Simulation summary

compound & space group & system & theory & remark & electron affinity [eV] \\
\hline
BaZn$_{2}$Sb$_{2}$(10$\bar{1}$1) slab & P$\bar{3}$m1 & 10.5 Å film & PBEsol & - & 3.51 \\
CaZn2Sb2 & Amm2 & (110) surface, 12.2 Å film & optPBE-vdW & doubtful: the cells may differ in a second way, such as a distortion that only some of them made, so their differences needn't come from the stated change & 3.83 \\